At the PET-OMat-S (machine-learned potential) level, tetragonal SnGeSeTe in P4mm shows an incompressibility of 27 GPa.
According to PET-OMAD-S (machine-learned potential), orthorhombic Ge₅C₇ in Pmm2 has an incompressibility of 182 GPa.
According to MACE-MPA-0 (machine-learned potential), orthorhombic YSc₂N₃ in Immm has an incompressibility of 188 GPa.
At the r²SCAN+D3(BJ) level, hexagonal WMoSe₂Te₂ in P-6m2 shows an incompressibility of 47 GPa.
At the GGA-PBE level, rhombohedral YInN₂ in R-3m shows an incompressibility of 156 GPa.
At the SevenNet-0 (machine-learned potential) level, monoclinic IrNiCu₂ in Cm shows an incompressibility of 189 GPa.
According to GFN1-xTB (tight binding), rock salt indium nitride has an incompressibility of 122 GPa. Measurements on it find a bulk modulus of 170 GPa (rocksalt).
At the GGA-PBE level, InGaAl2Sb4 in P-4m2 shows an incompressibility of 45 GPa.